Calculated properties

Within DFT (r2SCAN), the (101) PtS surface [P4_2/mmc, #131] (thickness t = 9.0 Å) is found to have a mean nearest-neighbor separation of 2.272 Å, a film thickness t from the outermost nuclear positions of 7.465 Å and a shortest nearest-neighbor distance of 2.223 Å.
The (010) surface of ZrTiSi2 [P21/m] (3.7 Å film) was studied in DFT (PBEsol), where its mean nearest-neighbor separation equals 2.519 Å, its film thickness t from the outermost nuclear positions equals 2.081 Å and its shortest nearest-neighbor distance equals 2.378 Å.
The (110) surface of Heusler MnCo2Sb [Fm-3m] (4.2 Å film) was studied in DFT (LDA), where its magnetization M equals 1.43 μB/atom.
A nitrogen atom occupying an oxygen lattice site (next to 2 Hf and 1 Sn) in HfO4Sn [Cmmm, #65] (25% N doping, -0.8% biaxial strain in the (010) plane ({110} in the parent tetragonal cell)) was studied in PW91, where its total magnetization of the cell equals 1 Bohr magnetons and its largest on-site spin moment equals 0.544 Bohr magnetons.
the (11-20) Ga2NP surface [P3m1, #156] (thickness t = 5.3 Å) was studied in DFT (PBE), where its calculated energy gap equals 1.08 eV.
ordered PdGe0.25Si0.75 [R3, #146] was studied in DFT (r2SCAN), where its density of states within about 0.4 eV of the Fermi energy equals 0.342 states/eV per atom.
Within DFT (PBEsol), AlInO3 [C2/m, #12] is found to have a density of 5.324 g/cm^3, a mean nearest-neighbor separation of 1.843 Å, a unit-cell parameter a of 12.84 Å, a lattice parameter b of 3.172 Å, a lattice constant c of 5.926 Å and a conventional unit-cell parameter β of 101.2 deg.
Within PBE+D3, Al6GaBAs8 [P3m1] (remark: doubtful: the gap is so narrow that the bands may be inverted) is found to have a hole eff. mass (directional harmonic avg.) of 0.204 m₀.